We ran hybrid DFT (HSE06) on Y on Al's site next to Y on Al's site in α-Al2O3 in R-3c (charge +2, spin 1, about C1 symmetry, nucleus: Al with 6 O at 1.83 to 1.98 Å, 1.87 Å from the atom with the most spin) (remark: the isotropic part lacks core polarization) and found that its ²⁷Al isotropic hyperfine coupling constant is -9.57 MHz and its axial part b of the aluminum-27 hyperfine interaction (A∥ = A_iso + 2b) is 0.44 MHz.

We ran DD-PBE0 on HSE06 geometries on the Zr_Al-V_Al complex in wurtzite aluminum nitride in P6_3mc, No. 186 (charge -1, spin 1/2, about C1 symmetry, nucleus: Al with 4 N at 1.87 to 1.90 Å, 1.87 Å from the atom with the most spin) (remark: the isotropic part lacks core polarization) and found that its ²⁷Al isotropic hyperfine coupling constant is -29.4 MHz and its axial part b of the aluminum-27 hyperfine interaction (A∥ = A_iso + 2b) is 1.09 MHz.